First-principles data

Compound & Case & Functional & Remark & Isotropic ⁶⁷Zn hyperfine coupling a [MHz] & Axial ⁶⁷Zn hyperfine coupling b (A∥ = a + 2b) [MHz] \\
\hline
zinc monoxide (ZnO) & Ir substituting for Zn, charge 0, spin 3/2, about C3v symmetry, nucleus: Zn with 4 O at 1.97 Å, 3.31 Å from the atom with the most spin, mean of 3 alike & PBEsol on HSE06 geometries & the isotropic part lacks core polarization & 0.69 & -0.19 \\